r²SCAN+SOC run on Ta3O6N [Cm], conduction-band electrons finished: maximum S²σ/τ at 300 K = 5.3 ×10¹⁰ W/(m K² s), maximum S²σ/τ at 600 K = 10 ×10¹⁰ W/(m K² s), maximum S²σ/τ at 900 K = 13 ×10¹⁰ W/(m K² s)
r2SCAN meta-GGA run on BaAlSiH [P3m1] finished: Ba-projected mean phonon frequency = 91 cm^-1, Al-projected mean phonon frequency = 270 cm^-1, Si-projected mean phonon frequency = 247 cm^-1, H-projected mean phonon frequency = 1023 cm^-1
r²SCAN+rVV10 run on Sb10Se3 [R-3m] finished: rms displacement of Sb along c at 298 K = 0.140 Å, square root of the mean-square displacement (MSD) of Sb along an axis normal to c at 298 K = 0.107 Å, rms displacement of Se along c at 298 K = 0.123 Å, square root of the mean-square displacement (MSD) of Se along an axis normal to c at 298 K = 0.113 Å
r2SCAN meta-GGA run on Ti2ZnN [P63/mmc] finished: α_V/3 at 1000 K = 9.6 ppm/°C, α_V/3 at 1300 K = 9.7 ppm/°C
r²SCAN+SOC run on AgAuCl4 [C2/c] (remark: The undoped crystal's own electrons and holes change the coefficient by 10 μV/K or more up to 10¹⁸ per cm³ at 600 K and up to 10¹⁹ at 900 K, and the second set's often at heavier doping and lower temperature too. Those values, of which some even have their sign reversed, hang on the gap, and on giving electrons and holes the same relaxation time. r2SCAN usually makes a gap too narrow. HSE06 gives these bands a gap of 1.83 eV) finished: intrinsic Seebeck coefficient at 600 K = -270 μV/K, intrinsic Seebeck coefficient at 900 K = -206 μV/K
r2SCAN meta-GGA run on double perovskite Sr2ScSbO6 [P2_1/c], evaluated at temperature T = 300 K finished: median mean free path Λ of thermal energy carriers = 18 nm, median v_g of heat-carrying phonons = 3.1 km s⁻¹, median phonon lifetime (heat-carrying modes) = 5.4 ps
r2SCAN meta-GGA run on BeP2 [P4_12_12] finished: average self-force constant of Be = 154 N/m, average self-force constant of P = 232 N/m
r²SCAN+SOC run on Ag5(PO4)F2 [Amm2] (remark: The undoped crystal's own electrons and holes change the coefficient by 10 μV/K or more up to 10¹⁸ per cm³ at 300 K, up to 10¹⁹ at 600 K and up to 10²⁰ at 900 K, and the second set's often at heavier doping and lower temperature too. Those values, of which some even have their sign reversed, hang on the gap, and on giving electrons and holes the same relaxation time. r2SCAN usually makes a gap too narrow. HSE06 gives these bands a gap of 1.47 eV) finished: undoped Seebeck coefficient at 300 K in the density-of-states scattering model = -602 μV/K, undoped Seebeck coefficient at 600 K in the density-of-states scattering model = -317 μV/K, undoped Seebeck coefficient at 900 K in the density-of-states scattering model = -230 μV/K
r²SCAN+SOC run on Ag2ZnSiTe4 [I-42m], conduction-band electrons (remark: The undoped crystal's own electrons and holes change the coefficient by 10 μV/K or more up to 10¹⁸ per cm³ at 600 K and up to 10¹⁹ at 900 K, and the second set's often at heavier doping and lower temperature too. Those values hang on the gap, and on giving electrons and holes the same relaxation time. r2SCAN usually makes a gap too narrow. HSE06 gives these bands a gap of 0.75 eV) finished: thermopower at 300 K for a doping level of 1e+18 cm⁻³ = -218 μV/K, thermopower at 300 K for a doping level of 1e+19 cm⁻³ = -125 μV/K, thermopower at 300 K for a doping level of 1e+20 cm⁻³ = -64 μV/K
r²SCAN+rVV10 run on KMgSb [P4/nmm], evaluated at temperature T = 600 K finished: median group speed of heat-carrying modes in the direction of best heat conduction = 1.6 km s⁻¹, median relaxation time of heat-carrying phonons along the highest-κ direction = 7.3 ps
HSE06+SOC run on Cu2ZnIn2S5 [Cm], conduction-band electrons finished: thermopower at 600 K for a doping level of 1e+18 cm⁻³ = -357 μV/K, thermopower at 600 K for a doping level of 1e+19 cm⁻³ = -174 μV/K, thermopower at 600 K for a doping level of 1e+20 cm⁻³ = -56 μV/K
HSE06+SOC run on MgGaRhO4 [Imma], holes finished: thermopower at 300 K for a doping level of 1e+18 cm⁻³ = 572 μV/K, thermopower at 300 K for a doping level of 1e+19 cm⁻³ = 375 μV/K, thermopower at 300 K for a doping level of 1e+20 cm⁻³ = 186 μV/K, thermopower at 300 K for a doping level of 1e+21 cm⁻³ = 56 μV/K
r²SCAN+U+rVV10 run on MnInF3 [P-1] (remark: without LO-TO splitting) finished: highest Γ-point phonon frequency = 376 cm^-1
r2SCAN meta-GGA run on La4Ga6O15 [Ima2], O 1s core level, reference: IrO2, in space group 136 finished: E_B measured from E_VBM = 528.45 eV, BE shift = -1.55 eV, initial-state core-level shift = -3.22 eV, core-hole screening contribution to the binding energy shift = 1.67 eV
r²SCAN+U run on MgMnF6 [R-3] finished: phonon free energy at 50 K = 63 meV/atom, phonon free energy at 100 K = 62 meV/atom, phonon free energy at 200 K = 52 meV/atom, phonon free energy at 298 K = 36 meV/atom, phonon free energy at 600 K = -53 meV/atom, phonon free energy at 1000 K = -225 meV/atom
r2SCAN meta-GGA run on ZnGaAlSe4 [I-4], evaluated at temperature T = 600 K finished: lattice thermal conductivity κ_L of an individual 100 nm crystallite along the a axis = 2.2 W/m·K, intragranular κ_lat along the b axis (grain size 100 nm) = 2.2 W/m·K, κ_L along c in a single 100 nm grain = 3.0 W/m·K